Calculated properties

formula, symmetry, system, theory, remark, result
ordered Si0.5Ge0.5, Fmmm, "(010) slab, 14.3 Å film, hydrogen-capped", r²SCAN+SOC, -, electron affinity χ 3.77 eV
LuCl2Br, C2/m, -, TASK, -, hole effective mass mh* harmonically averaged over directions 1.193 m_0
Al3B2P5, R3m, "point defect Ga_Al (site 2 of 3), 1 in 9", PBEsol, -, substitutional energy 0.19 eV
ferric phosphate (FePO4), C2, "point defect Si_P, 1 in 4", DD-RSH-CAM, -, theoretical maximum bandgap in the neighbourhood of the Fermi energy 4.798 eV; theoretical energy separation between the highest filled and lowest empty states 2.565 eV; net spin magnetization integrated over the cell 1 μB; maximum local spin moment 4.251 μB
Ge2Sb4STe7, Pm, "neutral point defect Ge_i, 28-atom cell, from the pure elements", r2SCAN, doubtful: it includes the strain energy of another functional's geometry, defect formation enthalpy ΔHf 1.95 eV
barium scandium palladium antimonide (Ba2ScPd4Sb3), P-4m2, "neutral point defect V_Ba, 30-atom cell, from the pure elements", vdW-DF3-opt1, doubtful: it includes the strain energy of another functional's geometry, defect formation enthalpy ΔHf 3.66 eV
MgLi2SiSe4, I-42m, -, optB88-vdW, -, hole effective mass mh* harmonically averaged over directions 1.237 m_0; Hill-averaged shear modulus GH 15.74 GPa; isotropic Young's modulus in the Voigt–Reuss–Hill (VRH) scheme 41.54 GPa; elastic modulus C11 55.98 GPa; elastic modulus C12 36.28 GPa; elastic modulus C13 29.24 GPa
PtAuAgZn intermetallic, P4mm, -, r2SCAN, -, cell parameter a 2.886 Å; c lattice constant 7.588 Å; density 14.85 g/cm³; average nearest-neighbour interatomic distance 2.704 Å; separation of the closest pair of atoms 2.592 Å
1T-PtSe2, P-3m1, "B substituting for Pt, 1 in 9", MS1, doubtful: it includes the strain energy of another functional's geometry, substitutional energy 2.62 eV
Ra2TeH2, I4/mmm, "(101) slab, 12.7 Å film", PBEsol, -, γ_surf 0.49 J/m2
Mo2Ru3Co3 intermetallic, Amm2, "neutral point defect V_Mo (site 1 of 2), 32-atom cell", BEEF-vdW, -, N(E) within ~0.4 eV of EF 1.125 states/eV per atom
ordered Sn0.1Ge0.9, Imm2, "neutral point defect O_i, 30-atom cell", LDA, -, N(E) within ~0.4 eV of EF 0.041 states/eV per atom